BeZn<sub>3</sub>SeTe<sub>3</sub> [Cm]
functional: HSE
formation energy: -0.6 eV per atom

Cd<sub>4</sub>SSe<sub>3</sub> [Amm2]
functional: PBEsol+D3(BJ)
remark: doubtful: it includes the strain energy of another functional's geometry
formation energy: -0.5 eV per atom

La<sub>8</sub>P<sub>4</sub>SeS<sub>2</sub> [C2/m]
functional: r²SCAN
formation energy: -2.0 eV per atom

LaCuAu2 [Cmcm]
functional: r²SCAN
formation energy: -0.6 eV per atom

MnFe<sub>2</sub>Co [P-6m2]
functional: vdW-DF-C09
remark: doubtful: it includes the strain energy of another functional's geometry
formation energy: 0.0 eV per atom

Zr<sub>8</sub>Ga<sub>2</sub>BC [P422]
functional: MACE-MPA-0 (machine-learned potential)
formation energy: -0.4 eV per atom

Pd8InGa2 [Immm]
functional: HSE
remark: doubtful: it includes the strain energy of another functional's geometry
formation energy: -0.7 eV per atom

In6Ga4As3P5Sb2 [Cm]
functional: SevenNet-l3i5+D3(BJ) (machine-learned potential)
formation energy: -0.2 eV per atom

Ba<sub>4</sub>SnPbBi<sub>5</sub> [Pm]
functional: AM05
remark: doubtful: it includes the strain energy of another functional's geometry
formation energy: -0.7 eV per atom

cobalt monoaluminide [P2<sub>1</sub>3]
functional: r2SCAN+rVV10
formation energy: -0.3 eV per atom
expt.: CoAl (Pm-3m): formation enthalpy -113 kJ/mol

InGa<sub>3</sub>As<sub>2</sub>Sb<sub>2</sub> [Cm]
functional: r²SCAN
formation energy: -0.3 eV per atom

Nb3Ru4Cu [I4/mmm]
functional: r2SCAN+rVV10+SOC
remark: doubtful: it includes the strain energy of another functional's geometry
formation energy: -0.3 eV per atom

PdTeO3 [P21/m]
functional: GGA-PBEsol
remark: doubtful: it includes the strain energy of another functional's geometry
formation energy: -0.7 eV per atom

Na2ZrGe2O7 [P-1]
functional: GGA-PBEsol
formation energy: -2.2 eV per atom

Ti8Si [I4/mmm]
functional: GGA-PBEsol
formation energy: -0.2 eV per atom

Ta<sub>5</sub>Sn [Cmmm]
functional: GGA-PBEsol
formation energy: 0.0 eV per atom